First-principles data

1. interstitial hydrogen near the interfaces of SiO2 on the polar basal faces of 4H-SiC, 4.1 Å into the amorphous SiO2 from interface 2, the C face, (000-1), of 4H-SiC against SiO2, bonded to 1 O at charge +1, bonded to 1 Si at charge -1: DFT-HSE06 (remark: one site in one model) total spin magnetic moment (q = 0) 1 Bohr magnetons, IAO atomic charge of H for the defect in charge state 0 0.01 e, maximum on-site spin moment from Hirshfeld partitioning, on H, charge state 0 0.82 Bohr magnetons
2. a Ge dangling bond (backed by two Ge and one Si) near the interface of SiO2 on relaxed Si0.25Ge0.75(001), 0.5 Å into the Si0.25Ge0.75 from interface 2: DFT-HSE06 (remark: one site in one model) total spin magnetic moment (q = 0) 1 Bohr magnetons, minimum bond length at the Ge atom (Ge–Si bond), charge state 0 2.363 Å, IAO atomic charge of Ge for the defect in charge state 0 -0.06 e, maximum on-site spin moment from Hirshfeld partitioning, on Ge, charge state 0 0.58 Bohr magnetons
3. added lithium atom in amorphous SiOₓ at x = 1.5, charge q = +1, average of all cells: DFT-r2SCAN (remark: the glass is a bond-switching model) total magnetic moment in the initial state of migration 0 Bohr magnetons, distance from Li to its nearest atom at the start of migration 1.94 Å, E_strain(IS) of the amorphous host, migration 0.53 eV
4. an N vacancy near the interface of SiO2 on Si3N4, 2.4 Å into the amorphous Si3N4 from interface 2, at a site bonded to 3 Si: DFT-HSE06 (remark: one site in one model) total spin magnetic moment (q = -1) 0.00 Bohr magnetons, shortest Si-Si distance across the vacancy in charge state -1 2.30 Å
5. O vacancy with added H and F near the interface of amorphous Al2O3 on bixbyite In2O3(001), d_int = 0.1 Å (in a-Al2O3, from interface #1): DFT-HSE06 (remark: one site in one model) total spin magnetic moment (q = +2) 0.00 Bohr magnetons
6. oxygen vacancy with 2 incorporated fluorine atoms near the interface of amorphous HfO2 on amorphous InGa3Zn2O8, d_int = 5.8 Å (in a-HfO2, from interface #1): DFT-HSE06 (remark: one site in one model) total spin magnetic moment (q = 0) 0.00 Bohr magnetons
7. V_O with added F near the a-Al2O3/a-In3GaZn2O8 interface, d_int = 1.3 Å (in a-Al2O3, from interface #1): DFT-HSE06 (remark: one site in one model) total spin magnetic moment (q = +1) 0.00 Bohr magnetons, minimum bond length at the F atom (F–Al bond), charge state +1 1.78 Å, IAO atomic charge of F for the defect in charge state +1 -0.48 e
8. interstitial H near the interface of pseudomorphic Al0.25Ga0.75N on GaN(0001), 5.0 Å into the Al0.25Ga0.75N from interface 1, the Ga face, (0001), of GaN against Al0.25Ga0.75N, bonded to 1 N at charge +1, bonded to 1 Al + 2 Ga at charge -1: DFT-HSE06 (remark: one site in one model) total spin magnetic moment (q = -1) 0.00 Bohr magnetons, minimum bond length at the H atom (H–Al bond), charge state -1 1.766 Å, IAO atomic charge of H for the defect in charge state -1 -0.27 e
9. added aluminum atom in amorphous SiOₓ at x = 1.5, charge q = 0, average of all cells: DFT-r2SCAN (remark: the glass is a bond-switching model) total magnetic moment in the initial state of migration 1 Bohr magnetons, distance from Al to its nearest atom at the start of migration 1.71 Å, E_strain(IS) of the amorphous host, migration 9.53 eV
10. iodine atom replacing tellurium in a free-standing 2H-MoTe2 monolayer: DFT-HSE06 (remark: such sites, shapes and spins missed their lab check) total spin magnetization for charge state +1 0.0 Bohr magnetons, d_NN(I–Mo), q = +1 2.72 Å, Bader partial charge on the I atom, cell charge +1 -0.29 e, d_NN(I–Mo), q = 0 2.74 Å, Bader partial charge on the I atom, cell charge 0 -0.32 e, d_NN(I–Mo), q = -1 2.78 Å
11. near-interface Si dangling bond with two O and one Si back-bonds at SiO2 on Si(110), d_int = 1.4 Å (in a-SiO2, from interface #1): DFT-HSE06 (remark: one site in one model) total spin magnetic moment (q = 0) 1 Bohr magnetons, minimum bond length at the Si atom (Si–O bond), charge state 0 1.622 Å, IAO atomic charge of Si for the defect in charge state 0 1.03 e, maximum on-site spin moment from Hirshfeld partitioning, on Si, charge state 0 0.56 Bohr magnetons
12. interstitial O near the interface of amorphous HfO2 on amorphous In3GaZn2O8, 0.4 Å into the amorphous In3GaZn2O8 from interface 1, bonded to 1 Hf + 1 O + 2 Zn at charge 0, bonded to 2 In + 2 Zn at charge -2: DFT-HSE06 (remark: one site in one model) total spin magnetic moment (q = 0) 0.00 Bohr magnetons, shortest interatomic distance from the O atom to a bonded neighbor, O, charge state 0 1.471 Å, IAO atomic charge of O for the defect in charge state 0 -0.60 e